DFT results

## tetrahedral lithium iron dioxide
a search for hops corrected in HSE06 (with a learned potential, which alone relaxed some or all structures) results
activation energy for lithium migration by the vacancy mechanism along the most favourable path, calculated with HSE06: 0.70 eV

## Na3Pd12Ag (No. 229)
DFT (r2SCAN) results
mass per unit volume: 9.68 g/cm^3
ΔE vs. competing phases: 95 meV per atom
atomisation energy per atom: 3.47 eV per atom
electronic density of states at the Fermi level N(E_F): 1.02 per eV per atom

## UNbB2 (No. 63)
DFT (r2SCAN) results
largest atom-resolved magnetic moment: 1.90 Bohr magnetons
magnetization: 0.00 T
abs(P(E_F)): 0.00 %
magnetic energy difference ΔE = E_other − E_FM (lowest-energy other order): -38 meV per magnetic atom

## V4CoNi3Cu4 (No. 10)
DFT (r2SCAN) results
mass per unit volume: 8.29 g/cm^3
atomisation energy per atom: 4.49 eV per atom
electronic density of states at the Fermi level N(E_F): 0.678 per eV per atom

## titanium(II) oxide (No. 221)
hybrid DFT (HSE06) results
theoretical VBM–CBM gap: 0.00 eV

## NaCd26Se26I (No. 216)
HSEsol results
mass per unit volume: 5.56 g/cm^3

## BaAg2GeS4(101) slab (No. 23)
r2SCAN+rVV10 results
γ_surf: 0.62 J m-2

## Zn(OH)Cl (No. 186)
r2SCAN+rVV10 results
volume per atom: 12.3 Å3/atom

## Zn(NH2)2 (No. 122)
hybrid DFT (HSE06) results
theoretical minimum direct energy gap: 3.82 eV
mass per unit volume: 2.23 g/cm^3
ΔE vs. competing phases: 11 meV per atom
experiment: Zn(NH2)2 (phase not stated): density = 2.13 g/cm³ (powder, 298 K, amorphous)

## CuAl (Pmma), (111) surface
DFT (r2SCAN) results
workfunction: 4.52 eV

## NdMn6Ge6 (No. 191)
DFT (r2SCAN) results
remark: 4f moments left out; the magnetic order is undecided
largest atom-resolved magnetic moment: 2.51 Bohr magnetons
magnetization: 0.00 T
abs(P(E_F)): 0.00 %
magnetic energy difference ΔE = E_other − E_FM (lowest-energy other order): -14 meV per magnetic atom

## Bi2Nb3S6 (No. 193), neutral vacancy on the Bi sublattice, Bi-rich limit
DFT (r2SCAN) results
defect formation enthalpy ΔH_f: 1.23 eV

## Ba3MoN4 (No. 61)
DFT (r2SCAN) results
theoretical VBM–CBM gap: 2.14 eV

## Ba6Cm2Mo3O18 (No. 148)
r2SCAN+U results
mass per unit volume: 7.01 g/cm^3
ΔE vs. competing phases: 18 meV per atom

## HfAsSe (No. 129)
r2SCAN+rVV10 results
volume per atom: 19.3 Å3/atom

## Li3CaLuSiN4 (No. 11)
DFT (r2SCAN) results
ΔE_f: -1.24 eV per atom

## MnNi (No. 74)
DFT (r2SCAN) results
square root of the Fermi-surface average of v_F²: 2.95 10⁵ m/s
unscreened plasma frequency along a: 3.17 eV
b-axis plasma frequency: 3.00 eV
intraband plasma frequency for c-axis polarisation: 1.27 eV

## rutile-type zirconium(IV) oxide
r2SCAN+rVV10 results
m*_DOS,e: 2.36 mₑ
hole density-of-states effective mass: 1.92 mₑ
minimum energy separation to the next conduction band for states near the CBM: 0.00 eV
minimum directional electron effective mass: 0.84 mₑ
electron effective mass in the heaviest direction: 1.06 mₑ
splitting between the spin-up and spin-down conduction band minima: 0.00 eV

## K2AlICl4 (No. 57)
r2SCAN+rVV10 results
volume per atom: 32.4 Å3/atom

## BaMg2Bi2 (P-3m1)
DFT (r2SCAN) results
bulk modulus B_0: 35 GPa

## ordered NaMo3Se1.5S1.5 (No. 157)
r2SCAN+rVV10 results
net spin moment: 0.00 Bohr magnetons per atom

## CaY2O4 (No. 62)
DFT (r2SCAN) results
G-modulus: 64 GPa
Young's modulus E: 159 GPa

## Pd8AsS7 (No. 1)
DFT (r2SCAN) results
volume per atom: 17.6 Å3/atom

## NaSiSe2 (P2/c), (100) surface
DFT (r2SCAN) results
γ_surf: 0.20 J m-2

## double perovskite Ba2ScNbO6
hybrid DFT (HSE06) results
theoretical VBM–CBM gap: 4.23 eV

## Ta2HgC(0001) slab (No. 164)
DFT (r2SCAN) results
molecular H2O adsorption energy (DFT, r2SCAN): -0.20 eV

## Cu3Hg2I7 (C2221), interstitial H
the study of a defect in HSE06 (with r2SCAN+rVV10's lattice and size correction) results
depth of the defect donor level from the conduction band edge (HSE06 hybrid functional): 0.85 eV
acceptor transition level of the defect above the valence band maximum (HSE06): 0.85 eV
HSE06 trap depth of the deepest defect level, relative to the nearest band edge: 0.85 eV
E_f(H_i⁺, E_F = E_VBM) from HSE06 referenced to H2(g): 1.28 eV

## Zr5Pd6Sn9 (R3m)
DFT (r2SCAN) results
net spin moment: 0.00 Bohr magnetons per atom

## Cs2KHgInTeS3 (P21/c)
DFT (r2SCAN) results
bulk modulus B_0: 17 GPa

## Sm3Ru4Ge13(211) slab (No. 223)
DFT (r2SCAN) results
γ_surf: 1.25 J m-2

## LuY4Co4Al3 (No. 26)
DFT (r2SCAN) results
largest atom-resolved magnetic moment: 1.43 Bohr magnetons
magnetic energy difference ΔE = E_other − E_FM (lowest-energy other order): -57.9 meV per magnetic atom

## CaHfN2 (Fd-3m)
DFT (r2SCAN) results
net spin moment: 0.00 Bohr magnetons per atom